Within HSE06, BiInO4 [P2/c] is found to have a calculated minimum direct energy gap of 1.28 eV, a calculated band gap including spin-orbit coupling of 1.31 eV and a D<sub>calc</sub> of 8.30 g/cc.
tetragonal YFe<sub>4</sub>Al<sub>8</sub> [I4/mmm, no. 139] was studied in r2SCAN, where its volume equals 14.6 Å³ per atom.
Pd20Te7 [R-3] was studied in r2SCAN+rVV10, where its calculated E<sub>gap</sub> equals 0.00 eV.
rhombohedral BaMg<sub>12</sub>Au<sub>6</sub> [R-3m, no. 166] was studied in r2SCAN, where its ΔE<sub>f</sub> equals -0.48 eV per atom.
Within HSE06, tetragonal Ag<sub>2</sub>CuPS<sub>4</sub> [I-4, no. 82] is found to have a valence-band N<sub>v</sub>*K* at the HSE06 level of 2.8, a minimum effective mass of holes over all directions at the HSE06 level of 0.91 m_e, a maximum effective mass of holes over all directions with the HSE06 hybrid functional of 1.37 m_e, a smallest HSE06-calculated vertical energy distance from the hole band to the next band near the VB edge of 0.03 eV, an assured N<sub>v</sub>*K* for holes (HSE06) of 2.7 and an assured hole density-of-states effective mass (HSE06) of 1.90 m_e.
Within r2SCAN+rVV10, hexagonal Eu<sub>3</sub>Pt<sub>13</sub>B<sub>2</sub> [P6/mmm, no. 191] is found to have a G of 72 GPa and a Young's modulus of 191 GPa.
triclinic KZn(HPO4)(H2PO4)·H2O [P-1, triclinic] was studied in r2SCAN+rVV10, where its D<sub>calc</sub> equals 2.68 g/cc, its energy relative to the most stable decomposition products equals 2 meV/atom and its E<sub>coh</sub> equals 4.45 eV per atom.
tetragonal Zr<sub>3</sub>Ge(130) surface [P4<sub>2</sub>/n, no. 86] was studied in r2SCAN+rVV10, where its work function φ equals 3.38 eV.
The Mg self-interstitial (Mg<sub>i</sub>) in trigonal Bi<sub>2</sub>Mg<sub>4</sub>O<sub>9</sub> [P-3c1, no. 165] was studied in the study of a defect (r2SCAN, against HSE06's band edges), where its defect formation energy E<sub>f</sub> (E<sub>F</sub> at midgap, most favorable chemical potentials) equals 0.44 eV and its interstitial formation energy at mid-gap (elemental reference) equals -5.39 eV.
Within G0W0 with the Bethe-Salpeter equation (from r2SCAN), rhombohedral Mg<sub>2</sub>InSbO<sub>6</sub> [R3, no. 146] (remark: estimated for the indirect exciton, with the direct one at 4.55 eV) is found to have a calculated optical energy gap from BSE on top of G0W0 of 4.44 eV.
rhombohedral Rh<sub>3</sub>Cu<sub>5</sub> [R-3m, no. 166] was studied in r2SCAN, from the Fermi surface, where its mean plasma energy ħω_p equals 5.21 eV.
Within r2SCAN+rVV10, the (0001) surface of BiInS2 [R-3m] is found to have a surface formation energy of 0.28 J/m2.
N at an interstitial site (N<sub>i</sub>) in tetragonal ordered Sn<sub>0.5</sub>Ge<sub>0.25</sub>Si<sub>0.25</sub> [I-42d, no. 122] was studied in r2SCAN, against HSE06's band edges, where its acceptor ionisation energy (E<sub>A</sub> − E<sub>V</sub>) equals 0.45 eV and its depth of the defect's deepest level from the nearer band edge equals 0.14 eV.
Within r2SCAN+rVV10, monoclinic ZnBeSi<sub>2</sub>N<sub>4</sub> [Pc, no. 7] is found to have a ΔE<sub>f</sub> of -1.21 eV per atom.
Within r2SCAN+rVV10, cubic AuBe<sub>2</sub> [Fd-3m, no. 227] is found to have a total magnetic moment per atom of 0.00 μ_B/atom.
CrFeSb4 [P2/m] was studied in r2SCAN, where its calculated E<sub>gap</sub> equals 0.00 eV.
triclinic Mg<sub>4</sub>ZrN<sub>4</sub> [P-1, no. 2] was studied in HSE06, where its calculated E<sub>gap</sub> equals 2.43 eV.
Within r2SCAN, orthorhombic ErNiIr(011) surface [Imma, no. 74] (non-spin-polarized) is found to have a surface formation energy of 2.04 J/m2.
monoclinic PdSO<sub>4</sub> [C2/c, no. 15] was studied in r2SCAN, where its incompressibility equals 26 GPa.
CaCO3 [P-1] was studied in r2SCAN+U ΔSCF, scaled to measurement, where its estimated position of the lowest-energy 4f–5d absorption of trivalent cerium equals 3.73 eV.
Within r2SCAN, simple cubic BaBiO<sub>3</sub>(110) surface is found to have a work function φ of 4.57 eV.
Within the study of doping limits (r2SCAN, against HSE06's band edges), tetragonal Li<sub>3</sub>PS<sub>4</sub> [I-42m, no. 121] is found to have an n-type doping limit below the CBM of 1.60 eV and a Fermi-level limit for hole doping, measured upward from the top of the valence band of 0.82 eV.
Within r2SCAN, monoclinic Sc<sub>6</sub>Sb<sub>5</sub>Te [C2/m, no. 12] is found to have an incompressibility of 70 GPa.
tetragonal Nb<sub>7</sub>Ga<sub>24</sub>Pb(100) surface [P4/mmm, no. 123] was studied in r2SCAN, where its surface formation energy equals 1.06 J/m2.